HSE gives Au4Br8Li3Na (space group R-3m) a lattice constant a of 8.432 Å, a lattice constant c of 22.90 Å, a density of 5.198 g/cm³, a mean distance to the nearest neighbour of 2.506 Å, a shortest distance from Li to its first shell of neighbours of 2.759 Å and a longest distance from Li to its first shell of neighbours of 2.811 Å.
MACE-MPA-0 (machine-learned potential) gives TiN (space group P63/mmc) a formation energy of -1.5 eV per atom. In the lab, TiN (NaCl type, Fm-3m) shows a formation enthalpy of -336.8 kJ/mol (298 K).
SCAN predicts that BaRhRuSn2 (space group P4/nmm) (remark: doubtful) has a refractive index at 589 nm of 2.202.
DFT-LDA predicts that Co5MgZr4 (space group P4/mmm) (remark: doubtful) has a formation energy of -0.3 eV per atom.